First-principles data

Q: What does DFT-r2SCAN give for FeMo2Pt9 (P4/mmm, #123)?
A: The formation energy per atom is -0.22 eV atom⁻¹.

Task: estimate the PET-OMat-S (machine-learned potential) result for AlC3Nb2Ti (R3m, #160).
Answer: formation energy per atom -0.31 eV atom⁻¹

Task: estimate the DFT-r2SCAN result for SnTi2W3 (Cmmm, #65).
Answer: formation energy per atom 0.21 eV atom⁻¹

Task: estimate the r2SCAN+SOC result for AuCu3Zn (C2/c, #15) (remark: doubtful: it includes the strain energy of another functional's geometry).
Answer: formation energy per atom -0.09 eV atom⁻¹

Q: What does MACE-MPA-0 (machine-learned potential) give for Fe2Nb4NiPtSn4 (I-4, #82)?
A: The formation energy per atom is -0.29 eV atom⁻¹.

Q: What does DFT-r2SCAN give for Mg2S2Se3Zn3 (Imm2, #44)?
A: The formation energy per atom is -1.14 eV atom⁻¹.

Q: What does PET-OMat-S (machine-learned potential) give for Cd2MgS6Zn3 (Pm, #6)?
A: The formation energy per atom is -0.84 eV atom⁻¹.

Q: What does DFT-HSE06 give for Rh4Sc2SnZn (R-3m, #166)?
A: The formation energy per atom is -1.11 eV atom⁻¹.

Task: estimate the DFT-HSE06 result for CaIn2O4 (I4/mmm, #139) (remark: doubtful: it includes the strain energy of another functional's geometry).
Answer: formation energy per atom -1.86 eV atom⁻¹

Task: estimate the rev-vdW-DF2 result for Zn2Sc2S2Se3 (P-3m1).
Answer: formation energy per atom -1.04 eV atom⁻¹

Q: What does SevenNet-0 (machine-learned potential) give for CGaOY (R-3m, #166)?
A: The formation energy per atom is -1.34 eV atom⁻¹.

Q: What does TM give for Sn3Tl5 (P4/mmm, #123)?
A: The formation energy per atom is -0.03 eV atom⁻¹.

Task: estimate the LAK result for CdO6Zn5 (P3m1, #156) (remark: doubtful: it includes the strain energy of another functional's geometry).
Answer: formation energy per atom -1.69 eV atom⁻¹

Q: What does TPSS give for FeAlGe (I4mm) (remark: doubtful: it includes the strain energy of another functional's geometry)?
A: The formation energy per atom is -0.22 eV atom⁻¹.

Q: What does DFT-r2SCAN give for MoS8V2 (Cmm2, #35)?
A: The formation energy per atom is -0.49 eV atom⁻¹.

Q: What does DFT-PBEsol give for PuOs2Ge2 (I4/mmm)?
A: The formation energy per atom is -0.28 eV atom⁻¹.

Q: What does DFT (LDA) give for Mo4V3 (I4/mmm, #139) (remark: doubtful: it includes the strain energy of another functional's geometry)?
A: The formation energy per atom is -0.11 eV atom⁻¹.

Task: estimate the DFT-HSE06 result for Rh3SbZn2 (P-3m1, #164) (remark: doubtful: it includes the strain energy of another functional's geometry).
Answer: formation energy per atom -0.67 eV atom⁻¹

Task: estimate the PET-OMat-S (machine-learned potential) result for AgMoPt (Cmmm, #65).
Answer: formation energy per atom 0.09 eV atom⁻¹

Task: estimate the DFT-PBEsol result for MgSn2Te4Zn (Pmm2, #25).
Answer: formation energy per atom -0.24 eV atom⁻¹

Task: estimate the DFT-r2SCAN result for In3O (P6322).
Answer: formation energy per atom -0.44 eV atom⁻¹

Q: What does DFT-r2SCAN give for CuPd2Sn (P4/mmm, #123)?
A: The formation energy per atom is -0.32 eV atom⁻¹.

Q: What does DFT-PBEsol give for BeGePb2Te4 (Cmmm, #65)?
A: The formation energy per atom is -0.03 eV atom⁻¹.

Task: estimate the DFT (LDA) result for Co3GeSi2Ti3 (P-6, #174) (remark: doubtful: it includes the strain energy of another functional's geometry).
Answer: formation energy per atom -0.82 eV atom⁻¹

Q: What does r2SCAN+D3(BJ) give for Ga2SSeTe (Pm)?
A: The formation energy per atom is -0.55 eV atom⁻¹.

Q: What does AM05 give for AlCo7FeTa3 (P3m1, #156) (remark: doubtful: it includes the strain energy of another functional's geometry)?
A: The formation energy per atom is -0.24 eV atom⁻¹.

Task: estimate the DFT (LDA) result for Ge2HfO8Zr (P-42m, #111) (remark: doubtful: it includes the strain energy of another functional's geometry).
Answer: formation energy per atom -2.82 eV atom⁻¹

Q: What does DFT-HSE06 give for Mg2GeO4 (I4/mmm)?
A: The formation energy per atom is -2.04 eV atom⁻¹.

Q: What does PET-OMat-S (machine-learned potential) give for Ir7Ti (Fm-3m, #225)?
A: The formation energy per atom is -0.37 eV atom⁻¹.

Q: What does DFT-HSE06 give for H6LiRb2Sc (Fm-3m, #225)?
A: The formation energy per atom is -0.34 eV atom⁻¹.

Task: estimate the DFT (LDA) result for Mo2Nb2SeTe7 (P3m1, #156) (remark: doubtful: it includes the strain energy of another functional's geometry).
Answer: formation energy per atom -0.40 eV atom⁻¹

Q: What does DFT (LDA) give for BiCuS2 (I-42d, #122) (remark: doubtful: it includes the strain energy of another functional's geometry)?
A: The formation energy per atom is -0.24 eV atom⁻¹.
Experimentally, BiCuS2 (Pnma) has a formation enthalpy of -138.2 kJ/mol (298 K, EMF).